Simulation summary

Task: estimate the DFT (r2SCAN) result for Au7Sn3 in C2/m.
Answer: spectral extent of optical hyperbolicity 0.00 eV and average interband ε₂ between 800 and 2500 nm 64

Task: estimate the DFT (r2SCAN) result for Sc2RhPt in P4/mmm.
Answer: spectral extent of optical hyperbolicity 0.00 eV and average interband ε₂ between 800 and 2500 nm 28

Q: What does DFT (r2SCAN) give for Y2Zn3In in Fmmm?
A: The spectral extent of optical hyperbolicity is 0.00 eV and the average interband ε₂ between 800 and 2500 nm is 26.

Q: What does DFT (r2SCAN) give for CaCu5 in P6/mmm?
A: The spectral extent of optical hyperbolicity is 0.00 eV and the average interband ε₂ between 800 and 2500 nm is 21.

Task: estimate the DFT (r2SCAN) result for Rh5Zn4In in P4/mmm.
Answer: spectral extent of optical hyperbolicity 0.00 eV and average interband ε₂ between 800 and 2500 nm 16

Task: estimate the DFT (r2SCAN) result for YAl6 in P4/nbm.
Answer: spectral extent of optical hyperbolicity 0.00 eV and average interband ε₂ between 800 and 2500 nm 58

Task: estimate the DFT (r2SCAN) result for Sr2ScTeO6 in R-3.
Answer: spectral extent of optical hyperbolicity 0.00 eV and average interband ε₂ between 800 and 2500 nm 0.00

Q: What does r2SCAN+rVV10 give for Hg2InCl in Cmcm?
A: The spectral extent of optical hyperbolicity is 0.52 eV and the average interband ε₂ between 800 and 2500 nm is 1.7.

Task: estimate the DFT (r2SCAN) result for La2ON in R-3m.
Answer: spectral extent of optical hyperbolicity 0.00 eV and average interband ε₂ between 800 and 2500 nm 0.63

Task: estimate the DFT (r2SCAN) result for Zr2NbRu in P4/mmm.
Answer: spectral extent of optical hyperbolicity 0.00 eV and average interband ε₂ between 800 and 2500 nm 43

Q: What does DFT (r2SCAN) give for Mg4IrPd3 in P4/mmm?
A: The spectral extent of optical hyperbolicity is 0.00 eV and the average interband ε₂ between 800 and 2500 nm is 33.

Task: estimate the DFT (r2SCAN) result for Sr2MgPt4Sb3 in P-4m2.
Answer: spectral extent of optical hyperbolicity 0.00 eV and average interband ε₂ between 800 and 2500 nm 20